{"formula": "CuAgPS4", "sg": "I-4", "case": "(001) in-plane biaxial strain of -3%", "xc": "PET-OMAD-S (machine-learned potential)", "lowest optical phonon at the zone centre (negative if imaginary) [cm⁻¹]": 60.73}
{"formula": "ScAgCuMg", "sg": "F-43m", "xc": "hybrid DFT (HSE06)", "formation energy [eV per atom]": -0.22}
{"formula": "LaAuZnGa2", "sg": "I-4m2", "case": "on the lattice of LaCuZnGa2", "xc": "HSE12+SOC", "theoretical band gap [eV]": 0.00}
{"formula": "CrPbS2", "sg": "R-3m", "xc": "AM05", "remark": "doubtful: it includes the strain energy of another functional's geometry", "formation energy [eV per atom]": -0.46}
{"formula": "MgTiCuZn", "sg": "F-43m", "case": "+2% biaxial strain in the (110) plane", "xc": "DFT (r2SCAN)", "density [g/cm³]": 5.387, "mean distance to the nearest neighbour [Å]": 2.691, "shortest distance from Zn to its first shell of neighbours [Å]": 2.696, "longest distance from Zn to its first shell of neighbours [Å]": 2.746, "strain normal to the (110) plane [%]": -1.074}
{"formula": "BaAg2Se2 (barium silver selenide)", "sg": "I4_1/amd", "xc": "DFT-PBEsol", "volume [Å³ per atom]": 28.3}
{"formula": "intermetallic Zr3Ir6Fe2Co", "sg": "C2/m", "xc": "DFT (r2SCAN)", "remark": "doubtful: it relaxed to a cell whose proportions differ from the given one's by over 8%", "density of states within about 0.4 eV of the Fermi level [states/eV per atom]": 0.620, "spin polarisation near the Fermi level [%]": -44.59, "highest zone-centre vibration of the computed cell [cm⁻¹]": 257.1, "largest spin moment on one atom [μB]": 3.321, "energy of mixing from ZrIr2Co and ZrIr2Fe in the P4/mmm structure [meV/atom]": -14.26}
{"formula": "Rb2HgO2 (rubidium mercury oxide)", "sg": "I4/mmm", "xc": "DFT (LDA)", "theoretical smallest direct gap [eV]": 2.057}